{"formula": "Ru(0001)-(2×2) with 0.25 ML of O in hcp sites", "case": "C atom (bonded to 2 H and 2 C; 1.9 Å above the adsorbate-free surface's top heavy atom) of intact adsorbed butanal, surface coverage 0.99 nm⁻²", "xc": "r2SCAN on r2SCAN+rVV10 geometries", "ground-state Bader charge of C [e]": 0.05, "Bader atomic charge q(C) in the core-hole final state, hole charge counted [e]": -1.05, "increase in the adsorbate's Bader electron population with the core hole (an overestimate of the charge transfer)": 0.55}
{"formula": "(101) face of alpha-cristobalite (SiO2) bearing 4.9 silicon-bonded CH3 groups per square nanometer", "case": "C atom (in CO; bonded to O, and to C and Si of the surface) of reacted CO (turned into C2H3O (with CH3 from the slab, on Si)), surface coverage 0.61 nm⁻²", "xc": "r2SCAN on r2SCAN+rVV10 geometries", "remark": "other products may be lower", "ground-state Bader charge of C [e]": 0.35}
{"formula": "hydroxylated monoclinic HfO2(-111), with 2.3 terminal OH and 2.3 bridging OH per nm²", "case": "C atom (in C4H11HfN2; bonded to 3 H and N; one of 3 alike) of the adsorbed product of the step O-Hf(NMe2)3* → O-Hf(NMe2)(NMeCH2)* + HNMe2 (earlier: Hf(NMe2)4 binds at O-H and loses NMe2 as HNMe2), coverage 0.76 per nm²", "xc": "r2SCAN on r2SCAN+rVV10 geometries", "remark": "the product may have lower forms", "ground-state Bader charge of C [e]": 0.26, "Bader atomic charge q(C) in the core-hole final state, hole charge counted [e]": -0.80, "increase in the adsorbate's Bader electron population with the core hole (an overestimate of the charge transfer)": 0.16, "full span of initial-state C 1s XPS shifts within the set of like atoms (highest − lowest) [eV]": 0.14}